{"compound": "amorphous In-Zn oxide (In:Zn = 1:3)", "system": "Zn atom (bonded to 4 O; 3.70 Å from the defect) at an O vacancy holding one H (charge -1; as H on metal; the missing O was bonded to 1 In and 3 Zn; nearest metals Zn at 1.5 Å, Zn at 1.8 Å, In at 2.0 Å, Zn at 2.5 Å and Zn at 3.1 Å)", "method": "r²SCAN", "remark": "not checked against measurements; a learned potential made the glass; it may ionize in a larger cell; metals trap two of the electrons, and in HSE06 such forms are almost never as stable as charge +1; without the cell's charged background, about 0.2 eV higher per unit of positive charge; with the core hole its sign may differ", "initial-state Zn 1s core-level binding energy shift relative to the Zn average in the defect-free film [eV]": -0.03, "ΔEB(Zn 1s, initial state) with respect to the same site in the defect-free cell [eV]": 0.15}
{"compound": "amorphous oxide with a metal composition of In:Ga:Zn = 1:1:4", "system": "Zn atom (bonded to 5 O; to 4 O without the defect; 3.84 Å from the defect) at an O vacancy (charge 0; the missing O was bonded to 1 In, 1 Ga and 1 Zn; nearest metals Ga at 1.4 Å, Zn at 1.5 Å, In at 2.8 Å, Ga at 3.3 Å and Zn at 3.5 Å)", "method": "r²SCAN", "remark": "not checked against measurements; a learned potential made the glass; with the core hole its sign may differ", "initial-state Zn 1s core-level binding energy shift relative to the Zn average in the defect-free film [eV]": 0.11, "ΔEB(Zn 1s, initial state) with respect to the same site in the defect-free cell [eV]": -0.28}
{"compound": "amorphous oxide with a metal composition of In:Ga:Zn = 2:1:1", "system": "Zn atom (bonded to 3 O and 1 H; to 4 O without the defect; 1.94 Å from the defect) at an O vacancy holding two H (charge 0; as two H on metals; the missing O was bonded to 3 In and 1 Zn; nearest metals In at 2.0 Å, In at 2.2 Å, In at 2.3 Å, Zn at 3.1 Å and Ga at 3.6 Å)", "method": "r²SCAN", "remark": "not checked against measurements; a learned potential made the glass; with the core hole its sign may differ", "initial-state Zn 1s core-level binding energy shift relative to the Zn average in the defect-free film [eV]": 0.90, "ΔEB(Zn 1s, initial state) with respect to the same site in the defect-free cell [eV]": 1.01}
{"compound": "amorphous oxide with a metal composition of In:Ga:Zn = 5:1:6", "system": "Zn atom (bonded to 4 O; 2.51 Å from the defect) at interstitial H (charge +1; as a hydroxyl; nearest metals Zn at 2.5 Å, In at 2.6 Å, In at 2.7 Å, In at 3.1 Å and Ga at 3.2 Å)", "method": "r²SCAN", "remark": "not checked against measurements; a learned potential made the glass; without the cell's charged background, about 0.2 eV higher per unit of positive charge; with the core hole its sign may differ", "initial-state Zn 1s core-level binding energy shift relative to the Zn average in the defect-free film [eV]": 0.00, "ΔEB(Zn 1s, initial state) with respect to the same site in the defect-free cell [eV]": 0.18}
{"compound": "amorphous oxide with a metal composition of In:Ga:Zn = 3:1:2", "system": "Zn atom (bonded to 4 O and 1 H; to 4 O without the defect; 2.13 Å from the defect) at interstitial H (charge -1; as H on metal; nearest metals Ga at 1.6 Å, Zn at 2.1 Å, In at 3.1 Å, Zn at 3.2 Å and In at 3.3 Å)", "method": "r²SCAN", "remark": "not checked against measurements; a learned potential made the glass; usually not the lowest form at this charge; includes a lasting rearrangement of the glass; without the cell's charged background, about 0.2 eV higher per unit of positive charge; with the core hole its sign may differ", "initial-state Zn 1s core-level binding energy shift relative to the Zn average in the defect-free film [eV]": 0.09, "ΔEB(Zn 1s, initial state) with respect to the same site in the defect-free cell [eV]": -0.03}
{"compound": "amorphous InGaZnO4 of low density (5.53 g/cm³)", "system": "Zn atom (bonded to 3 O and 1 H; to 4 O without the defect; 1.55 Å from the defect) at an O vacancy holding one H (charge +1; as H on metal; the missing O was bonded to 1 In and 2 Zn; nearest metals Zn at 1.5 Å, Zn at 1.6 Å, In at 2.5 Å, Ga at 2.9 Å and Zn at 3.4 Å)", "method": "r²SCAN", "remark": "not checked against measurements; a learned potential made the glass; without the cell's charged background, about 0.2 eV higher per unit of positive charge; with the core hole its sign may differ", "initial-state Zn 1s core-level binding energy shift relative to the Zn average in the defect-free film [eV]": 0.28, "ΔEB(Zn 1s, initial state) with respect to the same site in the defect-free cell [eV]": 0.29}
{"compound": "amorphous oxide with a metal composition of In:Ga:Zn = 1:3:6", "system": "Zn atom (bonded to 5 O; 3.86 Å from the defect) at an O vacancy (charge +2; the missing O was bonded to 4 Zn; nearest metals Zn at 2.2 Å, Zn at 2.3 Å, Zn at 2.5 Å, Zn at 2.6 Å and Zn at 2.7 Å)", "method": "r²SCAN", "remark": "not checked against measurements; a learned potential made the glass; without the cell's charged background, about 0.2 eV higher per unit of positive charge; with the core hole its sign may differ", "initial-state Zn 1s core-level binding energy shift relative to the Zn average in the defect-free film [eV]": 0.17, "ΔEB(Zn 1s, initial state) with respect to the same site in the defect-free cell [eV]": 0.18}
{"compound": "amorphous In-Zn-O with In:Zn = 1:5", "system": "Zn atom (with a share of the trapped electrons; neighbours O at 1.89, 1.98 and 2.06 Å; nearest metal Zn at 2.46 Å; 2.44 Å from the defect) at interstitial H (charge -1; as a hydroxyl; nearest metals Zn at 2.4 Å, Zn at 2.5 Å, Zn at 2.5 Å, Zn at 2.5 Å and Zn at 2.6 Å)", "method": "r²SCAN", "remark": "not checked against measurements; a learned potential made the glass; it may ionize in a larger cell; metals trap two of the electrons, and in HSE06 such forms are almost never as stable as charge +1; without the cell's charged background, about 0.2 eV higher per unit of positive charge; with the core hole its sign may differ", "initial-state Zn 1s core-level binding energy shift relative to the Zn average in the defect-free film [eV]": 0.71, "ΔEB(Zn 1s, initial state) with respect to the same site in the defect-free cell [eV]": 0.91}
{"compound": "amorphous oxide with a metal composition of In:Ga:Zn = 5:1:3", "system": "Zn atom (bonded to 4 O; 3.90 Å from the defect) at an O vacancy holding one H (charge +1; as H on metal; the missing O was bonded to 3 In and 1 Zn; nearest metals In at 2.0 Å, In at 2.2 Å, Zn at 2.2 Å, In at 2.7 Å and In at 3.5 Å)", "method": "r²SCAN", "remark": "not checked against measurements; a learned potential made the glass; without the cell's charged background, about 0.2 eV higher per unit of positive charge; with the core hole its sign may differ", "initial-state Zn 1s core-level binding energy shift relative to the Zn average in the defect-free film [eV]": 0.19, "ΔEB(Zn 1s, initial state) with respect to the same site in the defect-free cell [eV]": -0.01}
{"compound": "amorphous oxide with a metal composition of In:Ga:Zn = 2:1:3", "system": "Zn atom (bonded to 4 O; 3.38 Å from the defect) at an O vacancy (charge +2; the missing O was bonded to 2 In, 1 Ga and 1 Zn; nearest metals In at 2.4 Å, In at 2.5 Å, Zn at 2.6 Å, Ga at 2.8 Å and Zn at 2.9 Å)", "method": "r²SCAN", "remark": "not checked against measurements; a learned potential made the glass; without the cell's charged background, about 0.2 eV higher per unit of positive charge; with the core hole its sign may differ", "initial-state Zn 1s core-level binding energy shift relative to the Zn average in the defect-free film [eV]": 0.03, "ΔEB(Zn 1s, initial state) with respect to the same site in the defect-free cell [eV]": 0.01}
{"compound": "amorphous In-Ga-Zn oxide (In:Ga:Zn = 4:2:3)", "system": "Zn atom (bonded to 5 O; 2.57 Å from the defect) at an O vacancy holding two H (charge +2; as one H on metal and a hydroxyl; the missing O was bonded to 2 In and 2 Ga; nearest metals Ga at 1.8 Å, Ga at 2.2 Å, In at 2.4 Å, In at 2.5 Å and Zn at 3.5 Å)", "method": "r²SCAN", "remark": "not checked against measurements; a learned potential made the glass; without the cell's charged background, about 0.2 eV higher per unit of positive charge; with the core hole its sign may differ", "initial-state Zn 1s core-level binding energy shift relative to the Zn average in the defect-free film [eV]": 0.11, "ΔEB(Zn 1s, initial state) with respect to the same site in the defect-free cell [eV]": 0.32}
{"compound": "amorphous oxide with a metal composition of In:Ga:Zn = 1:1:2", "system": "Zn atom (bonded to 4 O; 3.60 Å from the defect) at an O vacancy holding one H (charge +1; as H on metal; the missing O was bonded to 2 In and 2 Zn; nearest metals In at 1.9 Å, Zn at 2.5 Å, In at 2.6 Å, Zn at 3.0 Å and Zn at 3.4 Å)", "method": "r²SCAN", "remark": "not checked against measurements; a learned potential made the glass; without the cell's charged background, about 0.2 eV higher per unit of positive charge; with the core hole its sign may differ", "initial-state Zn 1s core-level binding energy shift relative to the Zn average in the defect-free film [eV]": -0.18, "ΔEB(Zn 1s, initial state) with respect to the same site in the defect-free cell [eV]": -0.09}
{"compound": "amorphous oxide with a metal composition of In:Ga:Zn = 4:1:1", "system": "Zn atom (bonded to 4 O; 2.85 Å from the defect) at an O vacancy (charge +2; the missing O was bonded to 2 In and 2 Zn; nearest metals In at 2.0 Å, Zn at 2.4 Å, In at 2.7 Å, Zn at 2.8 Å and In at 3.4 Å)", "method": "r²SCAN", "remark": "not checked against measurements; a learned potential made the glass; includes a lasting rearrangement of the glass; without the cell's charged background, about 0.2 eV higher per unit of positive charge; with the core hole its sign may differ", "initial-state Zn 1s core-level binding energy shift relative to the Zn average in the defect-free film [eV]": 0.22, "ΔEB(Zn 1s, initial state) with respect to the same site in the defect-free cell [eV]": 0.48}
{"compound": "amorphous In-Zn oxide (In:Zn = 1:2)", "system": "Zn atom (bonded to 4 O and 1 H; to 4 O without the defect; 1.74 Å from the defect) at an O vacancy holding two H (charge 0; as two H on metals; the missing O was bonded to 4 In; nearest metals In at 2.3 Å, In at 2.6 Å, In at 2.6 Å, In at 2.8 Å and Zn at 3.0 Å)", "method": "r²SCAN", "remark": "not checked against measurements; a learned potential made the glass; with the core hole its sign may differ", "initial-state Zn 1s core-level binding energy shift relative to the Zn average in the defect-free film [eV]": 0.34, "ΔEB(Zn 1s, initial state) with respect to the same site in the defect-free cell [eV]": -0.12}
{"compound": "amorphous In-Ga-Zn oxide (In:Ga:Zn = 3:2:1)", "system": "Zn atom (bonded to 4 O; 3.45 Å from the defect) at an O vacancy holding one H (charge +1; as H on metal; the missing O was bonded to 2 In, 1 Ga and 1 Zn; nearest metals Ga at 1.9 Å, Zn at 2.5 Å, In at 2.7 Å, In at 3.1 Å and In at 3.6 Å)", "method": "r²SCAN", "remark": "not checked against measurements; a learned potential made the glass; without the cell's charged background, about 0.2 eV higher per unit of positive charge; with the core hole its sign may differ", "initial-state Zn 1s core-level binding energy shift relative to the Zn average in the defect-free film [eV]": 0.13, "ΔEB(Zn 1s, initial state) with respect to the same site in the defect-free cell [eV]": 0.03}
{"compound": "amorphous In-Ga-Zn oxide (In:Ga:Zn = 2:2:1)", "system": "Zn atom (bonded to 4 O; to 5 O without the defect; 2.71 Å from the defect) at interstitial H (charge -1; as a hydroxyl; nearest metals Ga at 2.4 Å, In at 2.4 Å, Zn at 2.5 Å, Zn at 2.7 Å and In at 3.1 Å)", "method": "r²SCAN", "remark": "not checked against measurements; a learned potential made the glass; metals trap two of the electrons, and in HSE06 such forms are almost never as stable as charge +1; includes a lasting rearrangement of the glass; without the cell's charged background, about 0.2 eV higher per unit of positive charge; with the core hole its sign may differ", "initial-state Zn 1s core-level binding energy shift relative to the Zn average in the defect-free film [eV]": -0.18, "ΔEB(Zn 1s, initial state) with respect to the same site in the defect-free cell [eV]": -0.23}
{"compound": "amorphous oxide with a metal composition of In:Ga:Zn = 2:1:2", "system": "Zn atom (bonded to 4 O; 2.25 Å from the defect) at an O vacancy holding one H (charge -1; as H on metal; the missing O was bonded to 3 In and 1 Ga; nearest metals Ga at 1.6 Å, In at 2.2 Å, In at 2.4 Å, In at 2.5 Å and Ga at 3.4 Å)", "method": "r²SCAN", "remark": "not checked against measurements; a learned potential made the glass; the structure isn't a minimum in HSE06; it may ionize in a larger cell; metals trap two of the electrons, and in HSE06 such forms are almost never as stable as charge +1; without the cell's charged background, about 0.2 eV higher per unit of positive charge; with the core hole its sign may differ", "initial-state Zn 1s core-level binding energy shift relative to the Zn average in the defect-free film [eV]": 0.11, "ΔEB(Zn 1s, initial state) with respect to the same site in the defect-free cell [eV]": 0.00}
{"compound": "amorphous oxide with a metal composition of In:Ga:Zn = 3:1:1", "system": "Zn atom (bonded to 5 O; 3.74 Å from the defect) at interstitial H (charge -1; as H on metal; nearest metals In at 1.9 Å, In at 1.9 Å, Ga at 2.7 Å, Zn at 3.0 Å and Zn at 3.0 Å)", "method": "r²SCAN", "remark": "not checked against measurements; a learned potential made the glass; usually not the lowest form at this charge; includes a lasting rearrangement of the glass; without the cell's charged background, about 0.2 eV higher per unit of positive charge; with the core hole its sign may differ", "initial-state Zn 1s core-level binding energy shift relative to the Zn average in the defect-free film [eV]": -0.24, "ΔEB(Zn 1s, initial state) with respect to the same site in the defect-free cell [eV]": -0.03}